## SiH3N(CH3)2 adsorbed on Ni/Si-terminated NiSi(111) precovered with 6.9 Cl per nm², 1.16 nm² cell
rev-vdW-DF2 results
shortest bond from adsorbate H to surface Ni: 1.64 Å
longest C-N bond length within the adsorbate: 1.46 Å
N-Si bond length within the adsorbate: 1.71 Å
longest Si-H bond length within the adsorbate: 1.59 Å

## WC in P-6m2, Bi migration by the vacancy mechanism, on C's site, paired with a vacancy of C
RPBE on r2SCAN geometries results
remark: the same calculation in r2SCAN missed its lab check
activation energy of diffusion at a fixed vacancy concentration: 3.67 eV

## adsorbed Mo(PF3)6 on tetragonal MoSi2(112) (Si termination, 3.6 I/nm² preadsorbed), lateral cell area: 1.65 nm²
rev-vdW-DF2 results
longest Mo-P bond length within the adsorbate: 2.37 Å
longest F-P bond length within the adsorbate: 1.58 Å

## Ca-doped polar orthorhombic Hf0.5Zr0.5O2 (Pca2₁) with Ca on 6.25% of cation sites and charge-compensating vacancies on 3.12% of O sites, (001) thin film, in-plane biaxial strain 0%, one Hf15Zr15Ca2O62 quasirandom supercell, homogeneous ferroelectric switching with the path passing through the tetragonal polymorph
DFT (PBEsol) results
remark: not checked against measurements
switching barrier: 42.8 meV per formula unit
energy of the reversed state relative to the start, with the dopants left in place: 36.3 meV per formula unit
spontaneous polarization (half the charge switched along c): 43.9 μC/cm²